Formula & Space group & Case & Method & Remark & Result \\
\hline
Al(111) surface carrying 7.3 adsorbed oxygen atoms per nm², with no termination before adsorption & - & 0.83 nm² supercell & r²SCAN+rVV10 & this method missed its lab check on level shifts & electron work function 4.28 eV; work function shift with respect to the unmodified surface 0.09 eV \\
Pd$_{2}$Si (palladium silicide) & P$\bar{6}$2m & isolated 0.9 nm thick (0001) slab, 5-atomic-layer slab, Pd/Si termination on both sides, each cut 1.75 Å above the adjacent Pd/Si layer & r2SCAN & this method missed its lab check on elements' work functions & Φ 4.40 eV \\
single Na atom on freestanding monolayer 1H-TaS$_{2}$ with an O_S substitutional defect in the upper face & - & adsorption from the upper side, 48 sheet atoms per supercell & rev-vdW-DF2 & - & work function of the face carrying the atom 5.17 eV \\
C-adsorbed RuSi(110) (CsCl-type, mixed Ru/Si termination) & - & supercell area of 0.97 nm² & rev-vdW-DF2 & the surface itself rearranges; at best metastable in rev-vdW-DF2 & Φ(θ = 14.4 nm⁻²) 4.94 eV; mean net charge per adsorbate from Bader analysis, coverage 14.4 per nm² -1.58 e \\
Ru(0001) surface carrying 4.0 adsorbed nitrogen atoms per nm², with no termination before adsorption & - & 0.76 nm² supercell & RPBE//r²SCAN+rVV10 & r2SCAN+rVV10 missed its lab check on level shifts & electron work function 5.12 eV; work function shift with respect to the unmodified surface 0.33 eV \\
Mo$_{2}$N (dimolybdenum nitride) & I4$_{1}$/amd & isolated [110] nanowire with a diameter of 0.55 nm, made, 12 atoms per unit cell, composition Mo$_{8}$N$_{4}$ & PBEsol on rescaled r²SCAN geometries & this method missed its lab check on elements' work functions; partly reconstructed from the ideal cut; counted from a Fermi level inside its gap & Φ 3.99 eV \\
bare tungsten(110) & - & full inhibitor layer of methoxytrimethylsilane (bound by SiMe3(OMe) → SiC4H11O* + ½ H2), in-plane cell area 1.48 nm², areal density of 2.7 molecules/nm² & r²SCAN+rVV10 & a molecule has in effect broken & workfunction 2.69 eV \\
pseudomorphic Mo/Ti(0001) & - & film thickness 1 ML & r²SCAN+rVV10 & the slab's magnetism may be an artefact & electron work function 4.79 eV; shortest distance between the first layer and substrate Ti atoms 2.53 Å; surface-layer spin moment per atom, magnitude, from Hirshfeld analysis 0.00 μB; ε$_{d}$ − E$_{F}$ (top layer) 0.26 eV \\
an adlayer of atomic O on Al-terminated γ-TiAl(110) & - & 1.37 nm² cell & rev-vdW-DF2 & the surface itself rearranges; may be far too high, as forms that rebuild the surface were set aside & Φ(θ = 19.0 nm⁻²) 5.81 eV; mean net charge per adsorbate from Bader analysis, coverage 19.0 per nm² -1.56 e \\
H adatom overlayer on Mo(321) & - & supercell area of 1.11 nm² & rev-vdW-DF2 & - & Φ(θ = 8.1 nm⁻²) 5.14 eV; mean net charge per adsorbate from Bader analysis, coverage 8.1 per nm² -0.44 e; Φ(θ = 10.8 nm⁻²) 5.10 eV; mean net charge per adsorbate from Bader analysis, coverage 10.8 per nm² -0.44 e; Φ(θ = 13.5 nm⁻²) 4.94 eV; mean net charge per adsorbate from Bader analysis, coverage 13.5 per nm² -0.43 e \\
pseudomorphic Ni on monolayer h-BN & - & 2 monolayers & r²SCAN+rVV10 & - & electron work function 5.38 eV; shortest distance between the first layer and substrate N atoms 2.12 Å; mean Bader charge per first-layer atom 0.06 e; surface-layer spin moment per atom, magnitude, from Hirshfeld analysis 0.73 μB; ε$_{d}$ − E$_{F}$ (top layer) -1.77 eV \\
Au & Fm-3m & free-standing 1.47 nm diameter [111] nanowire, 69 atoms per repeat & r2SCAN & this method missed its lab check on elements' work functions & Φ 4.95 eV \\
pseudomorphic Pb on single-layer WS$_{2}$ & - & 2 monolayers & r²SCAN+rVV10 & - & electron work function 3.51 eV; shortest distance between the first layer and substrate S atoms 3.60 Å; mean Bader charge per first-layer atom 0.07 e; surface-layer spin moment per atom, magnitude, from Hirshfeld analysis 0.00 μB \\
atomic nitrogen on the Si-terminated (011) face of IrSi (axes b < a < c) & - & supercell area of 1.57 nm² & rev-vdW-DF2 & the surface itself rearranges; the thin slab's top layer has slid & Φ(θ = 10.8 nm⁻²) 5.53 eV; mean net charge per adsorbate from Bader analysis, coverage 10.8 per nm² -1.72 e \\
(112) facet of tetragonal WSi$_{2}$, Si-terminated, with adsorbed OH & - & supercell area of 1.24 nm² & rev-vdW-DF2 & the surface itself rearranges & Φ(θ = 14.5 nm⁻²) 3.60 eV; mean net charge per adsorbate from Bader analysis, coverage 14.5 per nm² -0.81 e \\
Al3Sc & Pm-3m & free-standing 1.89 nm thick (111) film, 8 atomic layers, with 3.5 F atoms/nm² adsorbed in an ordered layer on the top face & r2SCAN & this method missed its lab check on elements' work functions & mean work function φ (upper and lower surfaces) 4.38 eV \\
an adlayer of NH on Pt(111) & - & 1.29 nm² cell & rev-vdW-DF2 & the surface itself rearranges; at best metastable in rev-vdW-DF2 & Φ(θ = 14.0 nm⁻²) 2.45 eV; mean net charge per adsorbate from Bader analysis, coverage 14.0 per nm² -0.52 e \\
Ti$_{5}$Si$_{3}$(0001) slab with Si/Ti termination and a NH adsorbate layer & - & supercell area of 1.44 nm² & rev-vdW-DF2 & - & Φ(θ = 2.1 nm⁻²) 3.83 eV; Φ(θ = 4.2 nm⁻²) 3.45 eV; Φ(θ = 6.3 nm⁻²) 3.10 eV; Φ(θ = 8.3 nm⁻²) 2.85 eV; mean net charge per adsorbate from Bader analysis, coverage 8.3 per nm² -1.32 e; Φ(θ = 10.4 nm⁻²) 2.58 eV \\
I adatom overlayer on Si-terminated TiSi$_{2}$(111) (C54 phase) & - & supercell area of 1.36 nm² & rev-vdW-DF2 & the surface itself rearranges; at best metastable in rev-vdW-DF2 & Φ(θ = 8.8 nm⁻²) 4.97 eV; mean net charge per adsorbate from Bader analysis, coverage 8.8 per nm² -0.35 e \\
NiSi (nickel monosilicide) & Pnma & isolated [100] nanowire with a diameter of 0.42 nm, made, 6 atoms per unit cell, composition Ni$_{3}$Si$_{3}$ & PBEsol on rescaled r²SCAN geometries & this method missed its lab check on elements' work functions; partly reconstructed from the ideal cut; counted from a Fermi level inside its gap & Φ 4.59 eV \\
initially bare Ir(111), after adsorbing 7.9 N per nm² & - & 0.76 nm² cell & RPBE//r²SCAN+rVV10 & r2SCAN+rVV10 missed its lab check on level shifts & electron work function 5.92 eV; work function shift with respect to the unmodified surface 0.56 eV \\
pseudomorphic Ta on Ru(0001) & - & 2 monolayers & r²SCAN+rVV10 & - & electron work function 5.51 eV; shortest distance between the first layer and substrate Ru atoms 2.79 Å; mean Bader charge per first-layer atom 0.35 e; surface-layer spin moment per atom, magnitude, from Hirshfeld analysis 0.00 μB; ε$_{d}$ − E$_{F}$ (top layer) 1.00 eV \\
TiSi (titanium monosilicide) & Pnma & isolated 0.91 nm thick (010) slab, 5-atomic-layer-thick film & RPBE on rescaled r²SCAN geometries & this method missed its lab check on elements' work functions & Φ 3.79 eV \\
Al$_{3}$Ti (titanium trialuminide) & I4/mmm & isolated [100] nanowire with a diameter of 0.46 nm, made, D022 structure, 4 atoms per repeat, as Al3Ti & r2SCAN & this method missed its lab check on elements' work functions; magnetic here, unlike the bulk, perhaps spuriously; counted from a Fermi level inside its gap & Φ 3.80 eV \\
bare copper(111) & - & full inhibitor layer of N,N-dimethylaniline (bound by PhNMe2 → C8H10N* + ½ H2), in-plane cell area 1.48 nm², areal density of 2.0 molecules/nm² & r²SCAN+rVV10 & the full layer is unfavourable at 200 °C and 100 Pa; this layer may not form & workfunction 3.67 eV \\
adlayer of NH$_{3}$ on the Si termination of CoSi$_{2}$(111) & - & supercell area of 1.12 nm² & rev-vdW-DF2 & - & Φ(θ = 0.9 nm⁻²) 4.09 eV; mean net charge per adsorbate from Bader analysis, coverage 0.9 per nm² 0.02 e; Φ(θ = 3.6 nm⁻²) 2.23 eV; mean net charge per adsorbate from Bader analysis, coverage 3.6 per nm² -0.05 e \\
PtSi (platinum silicide) & Pnma & isolated 1.19 nm thick (001) slab, 16-atomic-layer slab, Si-terminated on both sides, unrelaxed spacing of 0.66 Å to the subsurface Pt layer & RPBE on rescaled r²SCAN geometries & this method missed its lab check on elements' work functions & Φ 4.64 eV \\
one Rh atom on free-standing monolayer 1H-NbS2 with two S vacancies, one in each face and as close as they can be & - & where it lands, in a periodic sheet of 46 atoms & rev-vdW-DF2 & - & work function of the face carrying the atom 5.97 eV \\
NiSi$_{2}$ (nickel disilicide) & Fm$\bar{3}$m & isolated 4.04 nm thick (111) slab, 39-atomic-layer slab, Si-terminated on both sides, unrelaxed spacing of 0.78 Å to the subsurface Ni layer & r2SCAN & this method missed its lab check on elements' work functions & Φ 4.64 eV \\
pseudomorphic Fe/Pt(110) & - & 2 monolayers & r²SCAN+rVV10 & the slab's magnetism may be an artefact & electron work function 3.93 eV; shortest distance between the first layer and substrate Pt atoms 2.67 Å; mean Bader charge per first-layer atom 0.44 e; surface-layer spin moment per atom, magnitude, from Hirshfeld analysis 3.38 μB; ε$_{d}$ − E$_{F}$ (top layer) -1.77 eV \\
one Au atom on a free-standing trigonal-prismatic (1H) NbS$_{2}$ monolayer lacking one S atom in the upper face and the S atom directly beneath it & - & adsorption configuration, supercell of 46 atoms excluding the adatom & rev-vdW-DF2 & - & work function of the face carrying the atom 5.95 eV \\
ZrN (zirconium mononitride) & Fm$\bar{3}$m & isolated 0.65 nm thick (110) slab, 4-atomic-layer-thick film & RPBE on rescaled r²SCAN geometries & this method missed its lab check on elements' work functions & Φ 3.03 eV \\